Computed values

Q: What does MACE-MPA-0 (machine-learned potential) give for InNb6Ti [Amm2]?
A: The volume is 18.5 Å³/atom.

Task: estimate the DFT-r2SCAN result for PdFe7 [I4/mmm].
Answer: volume 12.3 Å³/atom

Q: What does DFT-HSE06 give for Pd2Pt2Ba2Sb3 [I-4m2]?
A: The volume is 25.5 Å³/atom.

Q: What does PET-OMat-S (machine-learned potential) give for Bi2SbS4 [Imma]?
A: The volume is 27.1 Å³/atom.

Q: What does BLYP give for Al3RhCd2 [R-3m] (under 10 GPa)?
A: The volume is 16.7 Å³/atom.

Q: What does r²SCAN+rVV10 give for Ge2Ga2Te5 [P-3m1] (+1% (0001) biaxial strain)?
A: The volume is 27.1 Å³/atom.

Task: estimate the SevenNet-l3i5 (machine-learned potential) result for Pd9Fe7 [I4/mmm] (-0.5% (110) biaxial strain) (remark: not the ground state; doubtful: it relaxed to a cell whose proportions differ from the given one's by over 8%).
Answer: volume 14.0 Å³/atom

Q: What does DFT-r2SCAN give for ordered W0.25Mo0.75 [P2/m] (uniaxial strain ε = +0.75% along [001])?
A: The volume is 15.8 Å³/atom.